First-principles data

Y3Sc2InP6 in P3m1, trigonal, neutral P_{Y} defect (site 3 of 3), 48-site supercell, all Δμ = 0 relative to the elemental phases | PET-MAD-S 1.6 (machine-learned potential) | defect formation enthalpy ΔHf 4.64 eV
SrAg2Ge2 in I4/mmm, neutral Ag-on-Sr antisite, 25-atom cell, from the pure elements | MACE-MPA-0 (machine-learned potential) | defect formation enthalpy ΔHf 3.19 eV
TiSi in Cmmm, neutral Ti vacancy, 32-atom cell, Si-rich | DFT (r2SCAN) | defect formation enthalpy ΔHf 0.54 eV
lacunar spinel GaNb4Se8, neutral Ga_{i} defect, 26-site supercell, all Δμ = 0 relative to the elemental phases | MACE-MPA-0 (machine-learned potential) | defect formation enthalpy ΔHf 1.44 eV
LiAuS in Fddd, orthorhombic, neutral Vac_{S} defect, 24-site supercell, all Δμ = 0 relative to the elemental phases | DFT-PBE | defect formation enthalpy ΔHf 2.03 eV
CuAu-ordered InAlAs2 in P-4m2, neutral As-on-Al antisite, under +2% of biaxial strain in the (001) plane, 32-atom cell, from the pure elements | SevenNet-l3i5+D3(BJ) (machine-learned potential) | defect formation enthalpy ΔHf 1.57 eV
In7AlAs6Sb2 in Pm, monoclinic, neutral Vac_{In} defect (site 1 of 7), 32-site supercell, all Δμ = 0 relative to the elemental phases | DFT (r2SCAN) | defect formation enthalpy ΔHf 3.53 eV
Ti2TaNi2Al11 in P4mm, tetragonal, neutral Vac_{Ni} defect (next to 12 Al), 32-site supercell, all Δμ = 0 relative to the elemental phases | PET-OMat-S (machine-learned potential) | defect formation enthalpy ΔHf 2.14 eV
ordered W0.5Mo0.5Al5 in P312, trigonal, neutral W_{Al} defect (site 5 of 5), 36-site supercell, all Δμ = 0 relative to the elemental phases | PET-OMat-S (machine-learned potential) | defect formation enthalpy ΔHf 1.33 eV
rhombohedral LiNbO3 in R3c, rhombohedral, neutral Vac_{Nb} defect, 40-site supercell, all Δμ = 0 relative to the elemental phases | DFT-PBEsol | defect formation enthalpy ΔHf 17.46 eV
ordered PtGe0.375Si0.625 in Cm, monoclinic, neutral Ge_{Si} defect (next to 1 Ge, 6 Pt and 1 Si), 32-site supercell, all Δμ = 0 relative to the elemental phases | DFT-PBEsol | defect formation enthalpy ΔHf 0.40 eV
corundum-type In2O3 in R-3c, neutral O vacancy, 30-atom cell, O-rich | MACE-MPA-0+D3(BJ) (machine-learned potential) | defect formation enthalpy ΔHf 4.34 eV
WIrO4 in I4_1md, tetragonal, neutral Vac_{Ir} defect, 24-site supercell, all Δμ = 0 relative to the elemental phases | DFT-PBEsol (remark: doubtful: it includes the strain energy of another functional's geometry) | defect formation enthalpy ΔHf -1.44 eV
InGaNAs in P3m1, neutral O interstitial, 36-atom cell, from the pure elements | DFT (LDA) (remark: doubtful: it includes the strain energy of another functional's geometry) | defect formation enthalpy ΔHf -1.08 eV
Re7B3 in P63mc, neutral O interstitial, 40-atom cell, Re-rich | DFT (r2SCAN) (remark: doubtful) | defect formation enthalpy ΔHf 1.68 eV
MnO in R-3m, neutral Mn vacancy, 28-atom cell, Mn-rich | AM05 | defect formation enthalpy ΔHf -0.50 eV